{"formula": "TiO2", "case": "(001) surface slab, ≈9-Å-thick layer", "xc": "DFT (LDA)", "E_vac − E_CBM [eV]": 4.3}
{"formula": "(11-20) rhombohedral SnGeSeTe surface", "sg": "R3m, No. 160", "case": "4.2 Å thick film", "xc": "revPBE", "E_vac − E_CBM [eV]": 3.5}
{"formula": "(10-10) 2H-AlP surface", "case": "10.0 Å thick film", "xc": "DFT-PBEsol", "E_vac − E_CBM [eV]": 4.0}
{"formula": "rhombohedral InGaSeTe", "sg": "R3m, No. 160", "case": "freestanding sheet, 2 layers thick", "xc": "PBEsol+D3(BJ)", "remark": "doubtful", "E_vac − E_CBM [eV]": 4.6}